Computed values

amorphous In-Ga-Zn-O (In:Ga:Zn = 1:1:4), metal with a share of the trapped electrons at an O vacancy (charge 0) | DFT (r2SCAN) (remark: such values missed their lab check; a learned potential made the glass; some sites include a lasting rearrangement of the glass) | site-averaged magnitude of the ⁷¹Ga NMR quadrupolar coupling C_Q (12 such Ga sites): 16.6 MHz | ⁷¹Ga nuclear quadrupole coupling constant C_Q (smallest absolute value, 12 sites with Ga in that position): 7.0 MHz | upper end of the range of unsigned ⁷¹Ga quadrupole couplings C_Q at 12 such gallium sites: 33.2 MHz | 1σ dispersion of the absolute quadrupole coupling constant C_Q of gallium-71 over 12 sites occupied by gallium: 7.2 MHz
amorphous In-Ga-Zn-O (In:Ga:Zn = 1:4:1), nearest metal to an H on metal at an O vacancy holding one H (charge -1; with two electrons trapped on metals) | LAK on r2SCAN geometries (remark: such values missed their lab check; a learned potential made the glass; some sites may ionize in a larger cell; some sites include a lasting rearrangement of the glass; most sites are probably less stable than at charge +1) | site-averaged magnitude of the ⁷¹Ga NMR quadrupolar coupling C_Q (19 such Ga sites): 23.0 MHz | ⁷¹Ga nuclear quadrupole coupling constant C_Q (smallest absolute value, 19 sites with Ga in that position): 9.0 MHz | upper end of the range of unsigned ⁷¹Ga quadrupole couplings C_Q at 19 such gallium sites: 38.9 MHz | 1σ dispersion of the absolute quadrupole coupling constant C_Q of gallium-71 over 19 sites occupied by gallium: 8.5 MHz | mean ⁷¹Ga NQCC magnitude C_Q, averaged over the 13 sites bonded to 3 O and 1 H: 22.9 MHz | mean ⁷¹Ga NQCC magnitude C_Q, averaged over the 6 sites bonded to 4 O and 1 H: 23.1 MHz